Calculated properties

Q: What does HSE06 on r2SCAN geometries give for an O atom (bonded to 3 In; 2.72 Å from the defect) at an O vacancy holding two H (charge +2; as one H on metal and a hydroxyl; the missing O was bonded to 2 In and 1 Ga; nearest metals Ga at 1.9 Å, In at 2.0 Å, In at 2.3 Å, Ga at 3.3 Å and Zn at 3.6 Å) in a-InGaZnO4 (cooling rate 3 K/ps) (remark: such values missed their lab check; a learned potential made the glass)?
A: The ¹⁷O QCC (C_Q) is 3.61 MHz.